Within optB86b-vdW on r2SCAN geometries, Cd diffusion via vacancies in Al3Ni2 [No. 164] (starting from Cd on Ni's site and a vacancy of Ni, whose lowest pair has Cd moved to Al's site, rich limits set by the pure elements or spontaneous vacancies, ignoring other compounds) (remark: the same calculation in r2SCAN missed its lab check; an upper bound; diffusion in real samples may be far faster) is found to have a Ni-rich activation energy for diffusion via equilibrium vacancies of 4.02 eV and an Al-rich activation energy for diffusion via equilibrium vacancies of 2.47 eV. The ligand transfer F* + AlCl3 → Cl* + AlFCl2, which hands Cl to a top Ga atom (originally bonded to 5 F) on GaF3(01-12) at its fivefold site (2.01 nm² cell) was studied in r2SCAN+rVV10 (remark: the ligand ends on another atom), where its Cl-Ga distance after reaction between the atoms meant to be bonded equals 3.88 Å. Within RPBE//rev-vdW-DF2, the reaction CH3OH* → CH3O* + H* on Ru(10-15) precovered with 1.2 chd per nm² (1.69 nm² cell, chd: 1,3-cyclohexadiene) (remark: not checked against measurements) is found to have a ΔE_r (each adsorbed species calculated separately) of -0.77 eV. Within DFT-HSE06, Ir on Si's site in diamond cubic Si [Fd-3m] (net spin 0 μB at charge +1 and 1 μB at charge 0) (remark: such barriers missed their lab check, and real ones can be far lower) is found to have an E_b (Marcus), electron capture, q = +1 of 0.25 eV, a classical hole-capture energy barrier from the crossing of the configuration-coordinate curves, initial charge 0 of 0.59 eV and a non-radiative hole-capture barrier by Marcus theory, starting from charge state 0 of 0.33 eV. Within RPBE//rev-vdW-DF2, the Al(CH3CH(CH2)CH3)3F surface species on the (Al,Ru)-terminated RuAl(110) facet (remark: the same calculation in rev-vdW-DF2 missed its lab check) is found to have a ΔE_form (ref. Al(s), CH4(g), HF(g), H2(g)) of 9.00 eV. Within r2SCAN on HSE06 geometries, a pair made of C-site Cl and Si-site Sc in 4H-SiC (4H polytype, charge +1, spin 1/2, on the quasi-cubic site of C and the quasi-cubic site of Si, about Cs symmetry, nucleus: Si with 3 C at 1.83 to 1.84 Å, 1 Cl at 2.53 Å and 2 Si at 2.60 to 2.61 Å, with the most spin) is found to have a Voronoi spin population of the atom of 0.358 electrons. AlP (space group F-43m) doped with 3.8×10²⁰ cm⁻³ S occupying 1.56% of the P sublattice (periodic array of neutral dopants, at the undoped r2SCAN lattice, no spin-orbit coupling) was studied in TASK on r2SCAN geometries (remark: not checked against measurements), where its Fermi-surface band velocity as a fraction of the undoped band's, corrected for folding by the dopant superlattice equals 1.01, its Fermi-surface spectral weight of the unfolded band equals 95 %, its S character of the band at the Fermi surface equals 1.8 % and its band weight on replaced host atom (undoped, at FS) equals 0.8 %. Within rev-vdW-DF2, the splitting of adsorbed H2 into 2 adsorbed hydrogen atoms on the iridium (111) surface carrying 2.9 PF3 species per square nanometer (1.03 nm² cell) (remark: this method missed its lab check on clean surfaces' barriers; a stray imaginary mode, so a lower structure may lie near; the saddle is mainly another motion than the bond's breaking) is found to have a reaction barrier measured from the adsorbed reactant of 0.13 eV, a transition-state energy relative to the separately adsorbed products of 0.97 eV and a transition-state level on the energy profile, with the gas-phase reactant as zero of 0.02 eV. Within harmonic transition-state theory on optB88-vdW//rev-vdW-DF2, AlH(CH3)2(a) → AlH(CH3)(a) + CH3(a) on Al-terminated Al3Ti(110) with 3.6 adsorbed N(CH3)2 per nm² (1.4 nm² cell) (remark: the same calculation in rev-vdW-DF2 missed its lab check on clean surfaces' barriers; the saddle has no imaginary mode on a rigid slab; the layer rearranges into a higher form than its reference, and a lower one may exist; any barrier to entering the layer is left out) is found to have a log10(reaction probability per collision from the gas) at 300 °C, site blocking by the layer ignored of 0.0. Within DFT (LDA), layered hexagonal (held flat) AlN with Zn on 8.33% of the cation sites and Hf on 8.33% of the cation sites (clamped to the wurtzite phase's (0001) plane at +2% biaxial strain, one quasi-random Al40Zn4Hf4N48 cell) (remark: not checked against measurements) is found to have an a-axis lattice parameter of 3.206 Å and a unit-cell parameter c of 4.370 Å. Within LAK ΔSCF on r2SCAN geometries, a Zn atom (neighbours O at 1.99, 2.02 and 2.06 Å; H at 1.61 Å; nearest metal Zn at 2.69 Å; 1.61 Å from the defect) at an O vacancy holding one H (charge -1; as H on metal; the missing O was bonded to 2 In and 2 Zn; nearest metals In at 1.4 Å, In at 2.3 Å, Zn at 2.4 Å, Zn at 3.1 Å and Zn at 3.1 Å) in non-crystalline In–Ga–Zn oxide with [In]:[Ga]:[Zn] = 2:1:3 (remark: not checked against measurements; a learned potential made the glass; it may ionize in a larger cell; metals trap two of the electrons, and in HSE06 such forms are almost never as stable as charge +1; without the cell's charged background, about 0.2 eV higher per unit of positive charge) is found to have a Zn 2p chemical shift in binding energy, referenced to the average of all Zn sites in the defect-free film of 0.28 eV. An O atom (bonded to 2 In and 1 Zn; 3.55 Å from the defect) at an O vacancy with one H 4.1 Å away (charge -1; as H on metal; the missing O was bonded to 2 In and 2 Zn; the metals nearest to the vacant site are Zn at 1.6 Å, In at 1.8 Å, In at 2.5 Å, In at 3.1 Å and Zn at 3.3 Å) in indium zinc oxide (amorphous, 1 In per 1 Zn) was studied in DFT-r2SCAN (remark: such values missed their lab check; a learned potential made the glass; metals trap two of the electrons, and in HSE06 such forms are almost never as stable as charge +1), where its ¹⁷O quadrupolar coupling constant C_Q equals 4.40 MHz and its asymmetry parameter η of the electric field gradient tensor equals 0.46. an adsorbed Ni monomer on ML 1T-PtSe2 was studied in HSE06+D3(BJ)//r2SCAN+rVV10 (remark: the same calculation in r2SCAN+rVV10 missed its lab check on metal adatoms), where its adatom binding energy relative to the free atom (negative = bound) equals -1.620 eV. Within rev-vdW-DF2, Al(CH3O)(CH3)2 adsorbed on Al-terminated D023-ZrAl3(110) (remark: some starts fell apart, so it may be short-lived) is found to have a nearest-neighbor distance from adsorbate Al to surface Al of 2.67 Å, a d_min(Al–Zr), adsorbate Al to surface Zr of 2.97 Å, a d_min(C–Al), adsorbate C to surface Al of 2.16 Å, a d_min(O–Al), adsorbate O to surface Al of 1.87 Å, a length of the longest Al-C bond within the adsorbed species of 2.29 Å and an aluminum–oxygen bond length in the adsorbate of 1.87 Å. Th diffusion along the coincidence interface of Ir(111) with Al-terminated α-Al2O3(0001) (matched at 3:1 surface cells, rotated by 30°, Al2O3 strained by -1.1% and -1.1%) was studied in DFT-r2SCAN (remark: this method missed its lab check; an idealized interface; the cell's two interfaces act on each other across the thin layer), where its Q = E_f + E_m along [-101] (E_f = 0 if no defect must form) equals 2.87 eV, its Q = E_f + E_m along [1-21] (E_f = 0 if no defect must form) equals 2.87 eV, its activation energy in the easiest direction minus the bulk value equals -0.13 eV and its segregation-corrected activation energy difference, Q_gb + E_seg − Q_bulk (easiest direction) equals -3.45 eV. Within r2SCAN ΔSCF on r2SCAN+rVV10 geometries, a C atom (in C9H21O3Ti; bonded to H, O and 2 C; one of 3 alike) of the adsorbed product of the step O-SiMe3* + Ti(OiPr)4 → O-Ti(OiPr)3* + SiMe3(OiPr) (earlier: SiMe3(NMe2) binds at O-H and loses NMe2 as HNMe2) on α-cristobalite SiO2(101) slab with single (Q3) silanols at a coverage of 4.9 nm⁻² (coverage 0.61 per nm²) (remark: its lab check passed, but had no case like this; the product may have lower forms) is found to have a binding energy E_b of the carbon 1s level with respect to the vacuum level of the surface without adsorbates (calibrated to one measured line) of 292.15 eV.